First-principles data

Within DFT-r2SCAN, GaPtDy (Pnma) is found to have a volumetric mass density of 12.26 g/cm^3, an energy relative to the most stable decomposition products of -67 meV atom⁻¹ and an electronic density of states at the Fermi level N(EF) of 0.48 per eV per atom.
Within DFT-r2SCAN, W2AlKO8 (P-3m1) is found to have a volumetric mass density of 4.96 g/cm^3, an energy relative to the most stable decomposition products of 11 meV atom⁻¹ and an atomization energy per atom of 6.15 eV atom⁻¹.